Calculated properties

optB88-vdW//rev-vdW-DF2 run on CH3C(C)CHC(CH)CH3* + O* → CH3C(C)CHC(C)CH3* + OH* on Ru(0001) (remark: the same calculation in rev-vdW-DF2 missed its lab check) finished: transition-state energy relative to the separately adsorbed reactants = 1.43 eV